## hcp Ru (P6_3/mmc, hexagonal)
DFT (PBEsol) results
DOS within ~0.4 eV of E_F: 0.767 states/eV per atom

## delta-TiN, substitutional chlorine on the nitrogen site (ClN), site fraction 1/16
WC results
DOS within ~0.4 eV of E_F: 0.416 states/eV per atom

## PdPtTe2Se2 (Pm, monoclinic), neutral selenium-on-palladium antisite (SePd), 24-atom host supercell
DFT (PBEsol) results
DOS within ~0.4 eV of E_F: 0.384 states/eV per atom

## Nb2CAs MAX phase (P63/mmc), neutral C vacancy, 32-atom cell
DFT (PBEsol) results
DOS within ~0.4 eV of E_F: 0.357 states/eV per atom

## Zr4GeSb7 (Pm, monoclinic), neutral antimony vacancy (VSb) (site 2 of 7), 24-atom host supercell
DFT (PBEsol) results
DOS within ~0.4 eV of E_F: 0.391 states/eV per atom

## GaIn2Se4, two-dimensional (2D) nanosheet
revPBE results
DOS within ~0.4 eV of E_F: 0.362 states/eV per atom

## C15 Ir2Y (Fd-3m, cubic), substitutional zirconium on the yttrium site (ZrY), doped with 25% zirconium
WC results
remark: doubtful: the average over energy may be far from the value at the Fermi level itself, and can even change the other way
DOS within ~0.4 eV of E_F: 0.763 states/eV per atom

## MoW3Te7Se (Pm, monoclinic)
DFT-LDA results
DOS within ~0.4 eV of E_F: 0.314 states/eV per atom

## InTaSe2 (P3m1, trigonal)
DFT (PBE) results
DOS within ~0.4 eV of E_F: 0.407 states/eV per atom

## TiMo2WSe8 (P-6m2, hexagonal), neutral selenium vacancy (VSe) (site 4 of 4), 36-atom host supercell
PBE+D3(BJ) results
DOS within ~0.4 eV of E_F: 0.209 states/eV per atom

## CuO (P4_2/mmc, tetragonal), substitutional hydrogen on the oxygen site (HO), site fraction 1/16
DFT (PBE) results
DOS within ~0.4 eV of E_F: 0.533 states/eV per atom

## HfZrN2 (P4/mmm, tetragonal), neutral hafnium-on-zirconium antisite (HfZr), 32-atom host supercell
DFT (PBEsol) results
DOS within ~0.4 eV of E_F: 0.298 states/eV per atom